Simulation summary

Pt4Ag4Mn (#8) by BEEF-vdW (remark: doubtful: it includes the strain energy of another functional's geometry) → mixing enthalpy with respect to I4/mmm MnPt8 and I4/mmm MnAg8 -8.801 meV/atom